DFT results

At the PBEsol level, Fe2Si (10-10) in P-62m, hexagonal (t_film = 22.2 Å) shows a specific surface energy of 2.7 J m⁻².
At the r2SCAN level, WAs2 (010) in Cmc2_1, orthorhombic (t_film = 17.6 Å) shows a specific surface energy of 1.1 J m⁻².
At the LDA level, ZrBi (110) in P4/nmm, tetragonal (t_film = 11.2 Å) (remark: doubtful: it includes the strain energy of another functional's geometry) shows a specific surface energy of 0.9 J m⁻².
At the PET-OMat-S (machine-learned potential) level, TiNb3C2N2 (100) in I4/mmm, tetragonal (t_film = 6.6 Å) shows a specific surface energy of 1.0 J m⁻².